{"formula": "Al5Mo", "sg": "R-3c", "xc": "r2SCAN + spin-orbit coupling + Boltzmann transport", "remark": "the same calculation in r2SCAN missed its lab check", "electron-phonon resistivity at 295 K along [100] [micro-ohm cm]": 20.1, "c-axis phonon-limited resistivity at 295 K [micro-ohm cm]": 20.0, "phonon-limited electrical resistivity at 295 K, averaged over directions [micro-ohm cm]": 20.1}
{"formula": "alpha-WB", "xc": "r2SCAN + Boltzmann transport with electron-phonon scattering", "remark": "this method missed its lab check", "electron-phonon resistivity at 295 K along [100] [micro-ohm cm]": 13.3, "c-axis phonon-limited resistivity at 295 K [micro-ohm cm]": 18.3, "phonon-limited electrical resistivity at 295 K from the direction-averaged conductivity [micro-ohm cm]": 14.6, "electron mean free path λ at 295 K, from the ρλ product and the phonon-limited resistivity [nm]": 7.22}
{"formula": "CdI2-type RhTe₂", "xc": "r2SCAN + Boltzmann transport with electron-phonon scattering", "remark": "this method missed its lab check; without dispersion, so weakly bound layers or chains may lie too far apart", "electron-phonon resistivity at 295 K along [100] [micro-ohm cm]": 32.5, "c-axis phonon-limited resistivity at 295 K [micro-ohm cm]": 64.8, "phonon-limited electrical resistivity at 295 K from the direction-averaged conductivity [micro-ohm cm]": 39.0, "electron mean free path λ at 295 K, from the ρλ product and the phonon-limited resistivity [nm]": 3.54}
{"formula": "rock-salt HfC", "sg": "Fm-3m", "xc": "PBEsol + Boltzmann transport with electron-phonon scattering", "remark": "the same calculation in r2SCAN missed its lab check", "phonon-limited electrical resistivity at 295 K [micro-ohm cm]": 13.1, "electron mean free path λ at 295 K, from the ρλ product and the phonon-limited resistivity [nm]": 20.6}
{"formula": "Pd5AgP", "sg": "P4/mmm", "xc": "PBEsol + Boltzmann transport", "remark": "the same calculation in r2SCAN missed its lab check", "electron-phonon resistivity at 295 K along [100] [micro-ohm cm]": 8.42, "c-axis phonon-limited resistivity at 295 K [micro-ohm cm]": 11.1, "phonon-limited electrical resistivity at 295 K, averaged over directions [micro-ohm cm]": 9.16}
{"formula": "SrAlSi", "sg": "No. 187", "xc": "PBEsol + Boltzmann transport with electron-phonon scattering", "remark": "the same calculation in r2SCAN missed its lab check", "electron-phonon resistivity at 295 K along [100] [micro-ohm cm]": 36.7, "c-axis phonon-limited resistivity at 295 K [micro-ohm cm]": 101, "phonon-limited electrical resistivity at 295 K from the direction-averaged conductivity [micro-ohm cm]": 46.6, "electron mean free path λ at 295 K, from the ρλ product and the phonon-limited resistivity [nm]": 3.78}
{"formula": "W5Si3", "sg": "I4/mcm", "xc": "PBEsol + Boltzmann transport", "remark": "the same calculation in r2SCAN missed its lab check; the mean free path is too short for Boltzmann transport to be reliable", "electron-phonon resistivity at 295 K along [100] [micro-ohm cm]": 46.4, "c-axis phonon-limited resistivity at 295 K [micro-ohm cm]": 56.4, "phonon-limited electrical resistivity at 295 K, averaged over directions [micro-ohm cm]": 49.3}
{"formula": "half-Heusler ZrNiBi", "xc": "RPBE + Boltzmann transport with electron-phonon scattering", "remark": "the same calculation in r2SCAN missed its lab check", "phonon-limited electrical resistivity at 295 K [micro-ohm cm]": 63.7, "electron mean free path λ at 295 K, from the ρλ product and the phonon-limited resistivity [nm]": 2.19}
{"formula": "SrGa₂", "sg": "No. 191", "xc": "r2SCAN + Boltzmann transport with electron-phonon scattering", "remark": "this method missed its lab check", "electron-phonon resistivity at 295 K along [100] [micro-ohm cm]": 21.6, "c-axis phonon-limited resistivity at 295 K [micro-ohm cm]": 52.8, "phonon-limited electrical resistivity at 295 K from the direction-averaged conductivity [micro-ohm cm]": 26.9, "electron mean free path λ at 295 K, from the ρλ product and the phonon-limited resistivity [nm]": 7.82}
{"formula": "Ta3B2", "sg": "P4/mbm", "xc": "r2SCAN + Boltzmann transport", "remark": "this method missed its lab check", "electron-phonon resistivity at 295 K along [100] [micro-ohm cm]": 11.1, "c-axis phonon-limited resistivity at 295 K [micro-ohm cm]": 6.51, "phonon-limited electrical resistivity at 295 K, averaged over directions [micro-ohm cm]": 8.98}
{"formula": "CrB-type VB", "sg": "Cmcm", "xc": "RPBE + Boltzmann transport", "remark": "the same calculation in r2SCAN missed its lab check", "electron-phonon resistivity at 295 K along [100] [micro-ohm cm]": 13.8, "electron-phonon resistivity at 295 K along [010] [micro-ohm cm]": 9.04, "c-axis phonon-limited resistivity at 295 K [micro-ohm cm]": 9.20, "phonon-limited electrical resistivity at 295 K, averaged over directions [micro-ohm cm]": 10.3}
{"formula": "CuAuSn", "sg": "I4/mmm", "xc": "r2SCAN + Boltzmann transport with electron-phonon scattering", "remark": "this method missed its lab check", "electron-phonon resistivity at 295 K along [100] [micro-ohm cm]": 9.22, "c-axis phonon-limited resistivity at 295 K [micro-ohm cm]": 15.3, "phonon-limited electrical resistivity at 295 K from the direction-averaged conductivity [micro-ohm cm]": 10.6, "electron mean free path λ at 295 K, from the ρλ product and the phonon-limited resistivity [nm]": 10.3}